Hf$_{4}$TeSe$_{3}$ (I4mm) | r²SCAN (remark: doubtful: it includes the strain energy of another functional's geometry) | energy of mixing ΔE$_{mix}$ (reference states: HfTe and HfSe, both in space group P4/nmm) 4.252 meV per atom